Compound & Symmetry & Case & Method & Remark & Result \\
\hline
one N atom replacing one O atom in amorphous In-Ga-Zn oxide (In:Ga:Zn atomic ratio 3:1:1) & - & at an O site originally bonded to Zn at 1.91 Å, Zn at 1.94 Å, In at 2.10 Å & hybrid DFT (HSE06) & a learned potential made the glass; not checked against measurements, and a related check on crystals missed; one site in one model; may include the glass's own relaxation; includes a lasting rearrangement of the glass & transition level above valence band (+1/-1) 1.67 eV \\
ferroelectric LiNbO3 & R3c & Y on Nb's site & r²SCAN with HSE06 band edges & less sure for a partly filled d or f shell; the host's gap is unsure; the carriers probably lie mostly on the host's atoms & transition level above valence band (+4/+2) 1.07 eV; transition level below conduction band (+4/+2) 3.96 eV \\